DFT results

Crystal  Symmetry  Functional  ΔE_mix vs. P6322 SeO3 and P6322 WO3 [meV atom⁻¹]
WSeO6  P312, #149  MACE-MPA-0 (machine-learned potential)  -16.82